CsCuMgF<sub>6</sub> (No. 74) by r2SCAN → average electron effective mass 5.80 m₀
double perovskite Ba<sub>2</sub>MnMoO<sub>6</sub> by r2SCAN+U → average electron effective mass 1.80 m₀
Y<sub>6</sub>WO<sub>12</sub> (No. 148) by r2SCAN → average electron effective mass 9.40 m₀
K<sub>3</sub>CuS<sub>2</sub> (No. 167) by r2SCAN+rVV10 → average electron effective mass 0.47 m₀
CsPrGeI<sub>6</sub> (No. 149) by r2SCAN+rVV10 → average electron effective mass 2.40 m₀
monoclinic ThI2Br2 (#12) by r2SCAN+rVV10 → average electron effective mass 4.90 m₀
TaO<sub>2</sub>At (No. 63) by r2SCAN+rVV10 → average electron effective mass 0.49 m₀
CaCr<sub>2</sub>O<sub>6</sub> (No. 12) by r2SCAN+U → average electron effective mass 5.20 m₀
Cu<sub>2</sub>SiS<sub>3</sub> (No. 36) by r2SCAN → average electron effective mass 0.64 m₀
C<sub>14</sub>H<sub>12</sub>Cl<sub>2</sub>Te<sub>2</sub> (No. 15) by r2SCAN+rVV10 → average electron effective mass 3.00 m₀
PbGdCuS<sub>3</sub> (No. 63) by r2SCAN → average electron effective mass 1.00 m₀
RbGdZnS<sub>3</sub> (No. 63) by r2SCAN+rVV10 → average electron effective mass 1.80 m₀
Cs<sub>2</sub>EuBr<sub>2</sub>Cl<sub>2</sub> (No. 139) by r2SCAN+rVV10 → average electron effective mass 0.53 m₀
K2CuF5 (P4/mmm) by r2SCAN → average electron effective mass 2.90 m₀
Ba<sub>2</sub>Sr<sub>2</sub>P<sub>2</sub>O (No. 139) by r2SCAN+rVV10 → average electron effective mass 0.29 m₀
CaP<sub>2</sub>O<sub>6</sub> (No. 15) by r2SCAN → average electron effective mass 0.54 m₀
C<sub>9</sub>H<sub>24</sub>Cl<sub>2</sub>N<sub>2</sub>O (No. 2) by r2SCAN+rVV10 → average electron effective mass 1.60 m₀
CaAg<sub>2</sub>MgF<sub>6</sub> (No. 14) by r2SCAN → average electron effective mass 0.53 m₀
K<sub>6</sub>SrBr<sub>8</sub> (No. 225) by r2SCAN+rVV10 → average electron effective mass 0.40 m₀
C<sub>14</sub>H<sub>14</sub>Cu<sub>2</sub>I<sub>2</sub>N<sub>4</sub> (No. 15) by r2SCAN+rVV10 → average electron effective mass 6.50 m₀
Rb<sub>3</sub>U<sub>2</sub>O<sub>5</sub>F<sub>2</sub> (No. 63) by r2SCAN+U → average electron effective mass 7.30 m₀
LiCe<sub>2</sub>ScS<sub>5</sub> (No. 36) by r2SCAN → average electron effective mass 0.73 m₀
Cd<sub>2</sub>SnS<sub>4</sub> (No. 82) by r2SCAN+rVV10 → average electron effective mass 0.22 m₀
NiNb<sub>3</sub>(PO<sub>4</sub>)<sub>6</sub> (No. 1) by r2SCAN+U → average electron effective mass 2.40 m₀